We ran r2SCAN+U on Co2O3 in Pbca and found that its average QTAIM charge of Co is 1.52 e and its average QTAIM charge of O is -1.01 e.
We ran DFT-r2SCAN on TiFe2Co5 in I4/mmm and found that its colour parameter L* is 79, its redness (a*) is 0.00, its CIELAB yellow-blue coordinate b* is -4 and its C*_ab is 4.
When RbEu(SO4)2 in C2/c is calculated with r2SCAN shifted to the HSE06 gap, the refractive index in the long-wavelength limit is 1.66, the ion-clamped dielectric constant is 2.77, the index of refraction at 589 nm is 1.71, the birefringence in the long-wavelength limit is 0.074, the birefringence at 589 nm is 0.100 and the Abbe number is 12.
We ran DFT-r2SCAN on YSc2As3 in P-3m1 and found that its Y 4d PDOS at E_F (states/eV/Y atom) is 0.12, its Sc 3d PDOS at E_F (states/eV/Sc atom) is 0.12, its As 4s PDOS at E_F (states/eV/As atom) is 0.00 and its As 4p PDOS at E_F (states/eV/As atom) is 0.075.